Computed values

Crystal; Case; Theory; Remark; net areal density of Rh atoms added per cycle at 100 °C [atoms/nm²]; net areal density of Rh atoms added per cycle at 200 °C [atoms/nm²]; net areal density of Rh atoms added per cycle at 300 °C [atoms/nm²]
thermal ALD of Rh on Rh(100) using Rh(hfac)(CO)2 followed by Si2H6; doses: 10 Pa for 2 s then 100 Pa for 10 s, with 5 s purges, hfac: hexafluoroacetylacetonate; a mean-field microkinetic model on optB88-vdW//rev-vdW-DF2 (worse than guessing on published processes); "this model missed its lab check; the model has no sink for the precursor's carbon, so any that stays limits growth; no growth of Rh, with solid SiO2 favoured; that may be false, as this functional puts deposition too far uphill"; 0.00; 0.00; 0.00